Simulation summary

Calculations on the reaction O-H* + BH3 → O-BH2* + H2 (first ligand exchange) on α-cristobalite SiO2(101) surface with 4.9 single silanol groups/nm² (slab area 1.63 nm² per cell) with transition-state theory on HSE06-D3(BJ)//r2SCAN+rVV10 with a CCSD(T) cluster correction (remark: r2SCAN+rVV10 missed its lab check on barriers) yield a log10 of the rate constant of crossing the barrier in s⁻¹ (from the adsorbed state, 300 °C) of 3.2 and a log10 of the rate constant of crossing the barrier in s⁻¹ (from the adsorbed state, 400 °C) of 4.4. Calculations on an O atom (bonded to 3 In; 3.97 Å from the defect) at interstitial H (charge -1; as H on metal; nearest metals In at 1.9 Å, In at 2.2 Å, In at 2.7 Å, In at 2.8 Å and Ga at 2.9 Å) in a-InGaZnO (In:Ga:Zn = 3:2:1) with r²SCAN (remark: not checked against measurements; a learned potential made the glass; usually not the lowest form at this charge; without the cell's charged background, about 0.2 eV higher per unit of positive charge; with the core hole its sign may differ) yield an initial-state O 1s binding-energy shift (relative to its element's mean in the defect-free film) of -0.31 eV and an initial-state O 1s binding-energy shift (relative to the same atom without the defect) of 0.13 eV.